Computed values

Within rev-vdW-DF2, ordered Mo0.75W0.25Se2 (Pm, #6) is found to have a ΔE relative to the R3m configuration of 0.480 meV per atom.

Within r²SCAN, NaCuMnSe2 (Cm) (+0.8% biaxial strain in the (001) plane) is found to have a largest local magnetic moment (spin contribution) of 4.259 Bohr magnetons, a strain energy E_s of 0.794 meV per atom and an average in-plane stress (tensile positive) of 0.792 GPa.

C7H10O5 (P1, #1) (under an applied pressure of 2 GPa) was studied in rVV10, where its lowest zone-centre optic mode frequency (negative when imaginary) equals 91.01 cm-1.

Co3RuAl4 (Im-3m, #229) was studied in GGA-PBEsol, where its density of states N(E) averaged over approximately E_F ± 0.2 eV equals 0.282 states/eV per atom.